Calculated properties

compound; system; functional; shortest bond length Hf-O [Å]; longest bond length Hf-O [Å]; bond length Hf-S (to the adsorbate) [Å]
hydroxylated m-HfO2(-111) with 2.3 terminal OH, 2.3 bridging OH and 2.3 H2O per nm²; "surface Hf atom (bonded to 6 O, and to S of the adsorbate; 2.0 Å below the adsorbate-free surface's top heavy atom) beside intact adsorbed EtSH, θ = 0.76 nm⁻²"; r2SCAN+rVV10; 2.04; 2.21; 2.87